Simulation summary

crystal, symmetry, case, method, remark, ¹⁷O isotropic hyperfine coupling constant [MHz], ¹⁷O anisotropic HFCC A_aniso (A∥ = A_iso + 2A_aniso) [MHz]
orthorhombic HfO2, Pca2_1, "F–Al defect pair (F_O–Al_Hf), charge +1, spin 1/2, on the O site with 3 Hf at a mean 2.10 Å, about C1 symmetry, nucleus: O with 1 Al at 1.89 Å and 2 Hf at 2.30 to 2.55 Å, with the most spin", r2SCAN on HSE06 geometries, "a lower, rearranged state exists; the electron may be partly the host's own; in a test radical the isotropic part was over 25% off the all-electron value", -87.2, -98.1